* lead hafnium titanium oxide (Pb2HfTiO6) in I4/m, tetragonal: PBEsol (remark: doubtful) effective mass of electrons 0.83 m_0
* Sc2TaNbO8 in P2: PBEsol effective mass of electrons 1.92 m_0
* Sc2YInO6 in R3: LDA effective mass of electrons 0.56 m_0
* NaK3TeSeO8 in P3m1, trigonal: r²SCAN+rVV10 effective mass of electrons 0.65 m_0
* tetragonal strontium tin oxide: PBEsol effective mass of electrons 0.29 m_0
* BaSrTi2O6 (BST 50/50) in Fm-3m, cubic: PBEsol effective mass of electrons 0.55 m_0
* hafnium zirconium titanium oxide (HfZrTi6O16) in P1, triclinic: revTPSS effective mass of electrons 0.73 m_0
* scandium aluminum indium nitride (Sc3AlIn2N6) in Cm, monoclinic: PBEsol effective mass of electrons 0.49 m_0